HSE06 gives a Cd substitutional on Ca in CaMnF<sub>5</sub> (C2/c, no. 15) (on 1 of 4 sublattice sites) (remark: not the ground state) a computed gap between the highest occupied and lowest unoccupied levels of 2.850 eV, a net spin magnetisation per cell of 16 Bohr magnetons and a maximum site-projected spin moment of 3.762 Bohr magnetons.
PBEsol predicts that InGa<sub>3</sub>PSb<sub>3</sub> (Amm2, no. 38) has a computed gap between the highest occupied and lowest unoccupied levels of 0.000 eV.
TM predicts that Ge3Ga2Si31 (Cm) (close pair) has a computed gap between the highest occupied and lowest unoccupied levels of 0.000 eV.
HSE06 predicts that a Bi substitutional on Ge (site 1 of 5) in ordered Sn<sub>0.375</sub>Ge<sub>0.3125</sub>Si<sub>0.3125</sub> (P3m1, no. 156) (on 1 of 15 sublattice sites) has a computed gap between the highest occupied and lowest unoccupied levels of 0.000 eV.
PBEsol gives Cd<sub>5</sub>HgSe<sub>5</sub>Te (Cm, no. 8) a computed gap between the highest occupied and lowest unoccupied levels of 0.054 eV.
r²SCAN+D3(BJ) predicts that a neutral Ga vacancy (site 2 of 6) in Ga6Al2AsSb7 (P3m1) (48-atom cell) (remark: doubtful: the moment doesn't fit the electron count, so bands are partly filled on this k-mesh) has a computed gap between the highest occupied and lowest unoccupied levels of 0.000 eV.
HSE06 predicts that a neutral vacancy on the Co sublattice in Rb<sub>2</sub>Co<sub>2</sub>NiS<sub>4</sub> (Fmmm, no. 69) (36 atoms/cell) has a computed gap between the highest occupied and lowest unoccupied levels of 1.389 eV, a net spin magnetisation per cell of 9 Bohr magnetons and a maximum site-projected spin moment of 1.911 Bohr magnetons.
HSE06 predicts that a neutral vacancy on the P sublattice (site 4 of 7) in Al<sub>6</sub>BP<sub>7</sub> (R3m, no. 160) (56 atoms/cell) has a computed gap between the highest occupied and lowest unoccupied levels of 0.000 eV.
HSE06 gives copper zinc tin selenide (I-42m, no. 121) a computed gap between the highest occupied and lowest unoccupied levels of 0.646 eV.
PBEsol gives P substituting for Cu in stannite Cu2CdSnSe4 (I-42m) (1 in 10) a computed gap between the highest occupied and lowest unoccupied levels of 0.092 eV.
HSE06 gives an As substitutional on Se (site 2 of 3) in Pb<sub>2</sub>Sn<sub>2</sub>SSe<sub>3</sub> (P4mm, no. 99) (on 1 of 12 sublattice sites) a computed gap between the highest occupied and lowest unoccupied levels of 0.000 eV.
DD-RSH-CAM gives an antimony atom occupying a tellurium lattice site (site 3 of 4) in Cd6 S1 Se1 Te4 (No. 156) (1 out of 12) a computed gap between the highest occupied and lowest unoccupied levels of 0.000 eV.